First-principles data

crystal  symmetry  system  theory  remark  result  experiment
amorphous ternary oxide containing indium and zinc in a mole ratio of 1 to 3  -  Zn atom (bonded to 4 O; to 5 O without the defect; 3.01 Å from the defect) at interstitial H (charge -1; as H on metal; nearest metals Zn at 1.7 Å, Zn at 1.7 Å, In at 2.6 Å, Zn at 2.8 Å and Zn at 3.0 Å)  r2SCAN  not checked against measurements; a learned potential made the glass; usually not the lowest form at this charge; includes a lasting rearrangement of the glass; without the cell's charged background, about 0.2 eV higher per unit of positive charge; with the core hole its sign may differ  initial-state Zn 1s binding energy relative to the average for zinc in the defect-free film -0.28 eV; ΔEB(Zn 1s, initial state) with respect to the same site in the defect-free cell 0.02 eV  -
clean Ru(0001)  -  trichloro(cyclopentadienyl)hafnium adsorbed on a full inhibitor layer of (dimethylamino)trimethylsilane (bound by SiMe3(NMe2) → SiC5H14N* + ½ H2; 1.9 per nm²), 1.57 nm² cell  r2SCAN+rVV10  it binds more strongly between the inhibitors  shortest distance from the molecule's Cl to an inhibitor's H 2.91 Å; h(Hf) of the precursor above the uppermost heavy atom of the unperturbed layer 2.4 Å; adsorbate net charge from Bader analysis -0.01 e  -
reaction HF + SiF2(OH)(NHSiH3) → SiH3(NH2) + SiF3(OH) in aqueous solution  -  undissociated molecules at 1 mol/L in pure water, no explicit solvent  DLPNO-CCSD(T)/CBS//B3LYP-D4 plus ωB97M-V/SMD solvation  checked against only a few measurements; the continuum hydrates HF too weakly  Gibbs free energy of reaction at 25 °C -54.6 kJ mol⁻¹  -
bare Si(100), with buckled dimers (p(2×2))  -  I atom (in I3Ti; bonded to Ti, and to Si of the surface; one of 2 alike) of reacted TiI4 (split into I3Ti (on Si) and I (on Si)), coverage 0.85 per nm²  r2SCAN on r2SCAN+rVV10 geometries  other products may be lower  Bader effective charge of iodine in the ground state -0.49 e; QTAIM charge of I in the presence of the core hole, including the hole's charge 0.05 e; Bader electron gain ΔN of the adsorbate in response to core ionization (overestimates the transferred charge) 0.37  -
C2H5 on the (321) surface of molybdenum  -  -  rev-vdW-DF2  -  Bader charge on the adsorbate (net) -0.43 e; ΔWF on adsorption, 1.11 nm² per adsorbate -0.42 eV; upper end of the adsorbate's harmonic vibrational spectrum 3036 cm-1  -
uncovered, distorted (100) face of TaN in its cubic phase  -  F atom (in CF2; bonded to C; one of 2 alike) of reacted CF4 (split into CF2 (on Ta) and 2 × F (on Ta)), coverage 0.65 per nm²  RPBE ΔSCF on r2SCAN+rVV10 geometries  not checked against measurements; the thin slab distorts; the surface is metastable, as it has a lower form; the slab is probably too thin, so it may be 0.4 eV off; other products may be lower  chemical shift of the fluorine 1s binding energy relative to fluorine bonded to carbon in CF4 vapour, corrected by adding the work function of the adsorbate-free surface -5.24 eV  -
fluorinated (-111) face of monoclinic-phase ZrO2 carrying 18.0 fluorine atoms per square nanometer  -  surface F atom (bonded to 2 Zr; 0.9 Å below the surface's top heavy atom; one of 9 alike)  r2SCAN+rVV10  the surface is metastable, as it has a lower form  min. F-Zr bond distance 2.05 Å; max. F-Zr bond distance 2.33 Å  -
substrate-free 1L 2H-MoS2 with one Mo adatom  -  -  HSE06  the same atoms are lower as another defect; not checked against measurements  formation energy for charge state q = 0, with μ_Mo from body-centered cubic Mo 4.63 eV; defect formation energy in the neutral charge state, Mo-rich limit 4.63 eV; defect formation energy in the neutral charge state, S-rich limit 7.55 eV  -
dicobalt hexacarbonyl tert-butylacetylene adsorbed on α-quartz SiO2(0001) with 9.7 geminal silanols per nm²  -  coverage 0.70 per nm², intact  HSE06-D3//r2SCAN+rVV10  the same calculation in r2SCAN+rVV10 missed its lab check  adsorption energy (negative if bound) -0.78 eV  -
reaction AlH(N(CH3)2)2* → AlH(N(CH3)2)* + N(CH3)2* on Al/Sc-terminated Al3Sc(111)  -  -  rev-vdW-DF2  this method missed its lab check  activation energy (Ea) relative to the adsorbed reactant state 0.73 eV; ETS relative to the gas-phase reactant -1.38 eV  -
a free-standing (100) film of 6 cation layers cut from β (C2/m) Ga2O3  -  indexed on a 12.2 × 3.0 × 5.8 Å cell, bare  one-shot HSE06 on r2SCAN+rVV10 orbitals and geometries  not checked against measurements; the k-mesh can miss a band edge  mean electron affinity χ of the two faces, referenced to the bulk conduction band minimum 4.06 eV  -
D022 tantalum trialuminide  No. 139  -  PBEsol  -  cell length a 3.828 Å; unit cell dimension c 8.500 Å  a = 3.842, c = 8.553 Å (D022)
gas-phase reaction Al(OiPr)3 + NH3 → Al(NH2)(OiPr)2 + iPrOH  -  -  ωB97M(2)//PBE0-D3(BJ)  not checked against measurements  enthalpy of reaction at 298 K 47.5 kJ mol⁻¹  -
isolated slab with 5 metal-atom layers built from bulk ferroelectric Pca21 HfO2 in the (111) orientation  -  polar axis c, with 2 × (OH⁻ added on the positive face and H⁺ added on the negative face) per 45 Å² cell  r2SCAN+rVV10  not checked against measurements  average bond length d_avg of O coordinated to 3 metal atoms at the surface with positive polarization charge 2.15 Å; average Bader charge of O_3c on the P+ surface -1.34 e; average bond length d_avg of O coordinated to 4 metal atoms at the surface with positive polarization charge 2.18 Å; average Bader charge of O_4c on the P+ surface -1.33 e; mean length of the bonds from OH to its 2 coordinating metal ions at the positive polar termination 2.21 Å; average Bader charge of OH coordinated to 2 cations on the positively polarized surface -0.71 e  -
Cl substituting for Si at the (114)[1-10] symmetric tilt grain boundary in C11b WSi2  -  one solute atom per 0.82 nm²  r2SCAN  not checked against measurements  Rice-Wang change in work of separation per solute atom, solute left in its as-cleaved position (negative if embrittling) -3.04 eV; ΔW_sep per unit area, no solute redistribution after cleavage -0.60 J m-2; E_seg^FS (substitutional in bulk WSi2 → as-cleaved surface site, negative = bound) -5.14 eV  -
a-InGaZnO (In:Ga:Zn = 3:1:1)  -  Zn atom (neighbours O at 1.91, 1.92, 1.98 and 2.07 Å; nearest metal Zn at 2.98 Å), defect-free, quenched sample 1  r2SCAN  not checked against measurements; a learned potential made the glass  initial-state Zn 1s binding energy relative to the average for zinc in the defect-free film -0.14 eV  -